Simulation summary

compound; symmetry; system; method; remark; result
orthorhombic TiNb₂Al₉; Fmmm; Oᵢ⁰ defect, 36-atom cell; r2SCAN; -; electronic DOS in a window of about ±0.4 eV centered on the Fermi energy 0.290 states/eV per atom
orthorhombic TlCNS; Pbcm; (010) facet, 16.7 Å film; r2SCAN; -; surface energy per unit area 0.2 J/m2
cubic Ba₂ZrTaO₆; Fm3̄m; -; HSE06; -; bulk modulus 179 GPa
monoclinic Sr₅CaO₆; C2/m; -; vdW-DF3-opt2; doubtful; effective mass of electrons 0.52 m_e